DFT results

Formula  Functional  Valence offset (film less substrate) [eV]  Conduction offset (film less substrate) [eV]
TiO2(100) (P4_2/mnm) on top of rhombohedral CuRhO2(01-12)  r²SCAN+rVV10 with HSE06 band edges  -1.60  -0.518